Bi12TiO20 (space group I23) by r²SCAN -> highest polar longitudinal frequency 688 cm-1
Ge$_{4}$O$_{9}$Sr (space group P321) by r²SCAN -> highest polar longitudinal frequency 920 cm-1
YPdTeO6 (space group P-31c) by r2SCAN and HSE06 -> highest polar longitudinal frequency 709 cm-1
FeO$_{11}$P$_{3}$Si (space group R$\bar{3}$c) by r2SCAN+U and HSE06 -> highest polar longitudinal frequency 1331 cm-1
BaO$_{6}$W$_{2}$ (space group C2/m) by r2SCAN+U and HSE06 -> highest polar longitudinal frequency 766 cm-1
CrGaSe$_{3}$ (space group Pnma) by r2SCAN and PBEsol+U -> highest polar longitudinal frequency 297 cm-1
KPt$_{2}$Se$_{3}$ (space group R$\bar{3}$m) by r2SCAN and r2SCAN+rVV10 -> highest polar longitudinal frequency 232 cm-1
O$_{4}$PtZn$_{2}$ (space group P4$_{3}$22) by r²SCAN -> highest polar longitudinal frequency 656 cm-1
alpha-AgF$_{4}$K$_{2}$ by PBEsol+U -> highest polar longitudinal frequency 448 cm-1
HfP$_{4}$S$_{12}$ (space group I4$_{1}$/a) by r²SCAN -> highest polar longitudinal frequency 627 cm-1
BaGe$_{2}$La$_{2}$S$_{8}$ (space group Cc) by r2SCAN and r2SCAN+rVV10 -> highest polar longitudinal frequency 425 cm-1
Mn(SO4)2 (space group C2/m) by r2SCAN+U+rVV10 and HSE06 -> highest polar longitudinal frequency 1377 cm-1